Simulation summary

When a Ga atom (bonded to 4 O; 3.90 Å from the defect) at interstitial H (charge +1; as a hydroxyl; nearest metals Ga at 2.4 Å, In at 2.6 Å, Ga at 3.1 Å, Ga at 3.2 Å and In at 3.2 Å) in non-crystalline In-Ga oxide of metal composition In:Ga = 1:2 is calculated with r2SCAN (remark: such values missed their lab check; a learned potential made the glass; includes a lasting rearrangement of the glass), the ⁷¹Ga QCC (C_Q) is -16.9 MHz and the electric field gradient asymmetry parameter is 0.18.
We ran r2SCAN + T-matrix and Boltzmann transport on Zr on Al's site in wurtzite AlN (P63mc) (charge -1, 2 unpaired electrons, no free-carrier scattering, averaged over directions) (remark: this method missed its lab check on dopants that give free carriers; the defect's scattering is probably a little low; leaves out scattering by the defect's spin or reorientation) and found that its lattice thermal conductivity at 300 K for a defect concentration of 1 × 10¹⁷ cm⁻³ is 342 W m⁻¹ K⁻¹, its phonon thermal conductivity at 300 K and a defect density of 1 × 10¹⁸ cm⁻³ is 325 W m⁻¹ K⁻¹, its κ_lat(300 K) at a defect concentration of 1×10¹⁹ cm⁻³ is 247 W m⁻¹ K⁻¹, its 300 K lattice thermal conductivity at a defect density of 1E20 cm-3 is 115 W m⁻¹ K⁻¹ and its phononic thermal conductivity at 300 K with 1 × 10²¹ defects per cubic centimetre is 36.3 W m⁻¹ K⁻¹.